Ir$_\text{i}$ in tetragonal Nb$_4$N$_3$ in I4/mmm was studied in PBEsol on r2SCAN geometries (remark: not checked against measurements), where its Ir defect formation energy (reference: elemental bulk Ir) equals 4.70 eV.

One N2 molecule in a-InGaZnO$_4$ (lowest-energy site in one cell, centered 2.12 Å from the nearest atom of the pristine glass, shortest contact N–Zn 2.06 Å) was studied in r2SCAN+rVV10 (remark: not checked against measurements; a learned potential made the glass; bonds of the glass change), where its solution energy (relative to the free gas, negative if bound) equals 1.01 eV and its zero-point correction to the dissolution energy equals 0.07 eV.

Within RPBE, the bound vacancy–iodine pair in cubic Ni (nickel) in Fm$\bar{3}$m (ferromagnetic state, I–Ni coordination number 12, including the cost of creating the vacancy, I from gaseous I2) (remark: not checked against measurements) is found to have a dissolution energy neglecting zero-point vibrations of 2.72 eV and a zero-point-corrected energy of solution ΔE$_{sol}$ of 2.74 eV.

Hf$_\text{Si}$ in cubic NiSi$_2$ (nickel disilicide) in Fm$\bar{3}$m was studied in RPBE on r2SCAN geometries (remark: not checked against measurements), where its dissolution energy of Hf with elemental bulk Hf and Si as reference states equals 0.10 eV.

Cd$_\text{C}$ in cubic ZrC (zirconium(IV) carbide) in Fm$\bar{3}$m was studied in optB86b-vdW on r2SCAN geometries (remark: not checked against measurements), where its solution energy of Cd relative to bulk Cd and diamond equals 5.01 eV.

Within PBEsol on rescaled r2SCAN geometries, the V_Si–C complex in hexagonal TaSi$_2$ (tantalum disilicide) in P6$_2$22 (C with 5 Si and 5 Ta neighbors, incl. Si vacancy formation, μ_C from CH$_4$ with H$_2$ as product, μ_Si from pure Si) (remark: not checked against measurements) is found to have a dissolution energy neglecting zero-point vibrations of 4.82 eV and a ZPE-corrected solution energy (ZPE from r2SCAN) of 4.20 eV.

Within r2SCAN+rVV10, one CO molecule in a-GeSe$_2$ (lowest-energy site in one cell, centered 3.63 Å from the nearest atom of the pristine glass, shortest contact C–Se 3.45 Å) (remark: not checked against measurements; a learned potential made the glass) is found to have a solution energy (relative to the free gas, negative if bound) of -0.27 eV and a zero-point correction to the dissolution energy of 0.02 eV.

N$_\text{i}$ in cubic Ni$_3$Al (trinickel aluminide) in Pm$\bar{3}$m (energetically preferred site, N with 6 neighboring Ni, referenced to N$_2$ gas) was studied in r2SCAN+rVV10 on rescaled r2SCAN geometries (remark: not checked against measurements; run without spin, though r2SCAN would give the crystal moments), where its dissolution energy neglecting zero-point vibrations equals -0.39 eV and its ZPE-corrected solution energy (ZPE from r2SCAN) equals -0.34 eV.

Within r2SCAN+rVV10 on r2SCAN geometries, an extra Rh atom in phosphosilicate glass with one P to eight Si (charge +3, Fermi level at mid-gap, mean over cells' lowest sites) (remark: not checked against measurements; the glass is a bond-switching model) is found to have a solution energy with respect to elemental bulk Rh of 9.24 eV and an E$_{sol}$ vs. isolated Rh atom of 3.45 eV.

La$_\text{Al}$ in cubic RuAl (ruthenium monoaluminide) in Pm$\bar{3}$m was studied in RPBE on r2SCAN geometries (remark: not checked against measurements), where its dissolution energy of La with elemental bulk La and Al as reference states equals 2.88 eV.

Y$_\text{Si}$ in orthorhombic RhSi (rhodium monosilicide) in Pnma (chemical-potential range limited by precipitation of the pure elements or by vacancies forming spontaneously, without other compounds as competing phases) was studied in RPBE on r2SCAN geometries (remark: not checked against measurements), where its dissolution energy of Y from bulk Y (Rh-rich) equals 0.29 eV and its dissolution energy of Y from bulk Y (Si-rich) equals 1.87 eV.

Within r²SCAN, La$_\text{Al}$ in trigonal Ni$_2$Al$_3$ in P$\bar{3}$m1 (lowest-energy inequivalent site) (remark: not checked against measurements) is found to have a dissolution energy of La with elemental bulk La and Al as reference states of 2.73 eV.

K$_\text{Os}$ in hexagonal Os (osmium) in P6$_3$/mmc was studied in PBEsol on r2SCAN geometries (remark: not checked against measurements), where its K defect formation energy (reference: elemental bulk K) equals 7.85 eV.

Within r²SCAN, an excess Ni atom dissolved in porous OSG (SiCOH) at two methyl groups per three Si (q = +2, midgap Fermi level, mean over the most stable site in each supercell) (remark: not checked against measurements; the glass is a bond-switching model) is found to have a solution energy with respect to elemental bulk Ni of 4.88 eV and an E$_{sol}$ vs. isolated Ni atom of 0.29 eV.

Within RPBE on r2SCAN geometries, Sb$_\text{Al}$ in tetragonal TiAl$_3$ (titanium trialuminide) in I4/mmm (lowest-energy inequivalent site, rich limits bounded by the elemental phases or spontaneous vacancy formation, competing compounds not considered) (remark: not checked against measurements) is found to have a dissolution energy of Sb from bulk Sb (Ti-rich) of -0.16 eV and a dissolution energy of Sb from bulk Sb (Al-rich) of 0.36 eV.

Within PBEsol on r2SCAN geometries, Fe$_\text{Rh}$ in cubic RhAl (rhodium aluminide) in Pm$\bar{3}$m (chemical-potential range limited by precipitation of the pure elements or by vacancies forming spontaneously, without other compounds as competing phases) (remark: not checked against measurements) is found to have a dissolution energy of Fe from bulk Fe (Rh-rich) of 1.22 eV and a dissolution energy of Fe from bulk Fe (Al-rich) of -0.71 eV.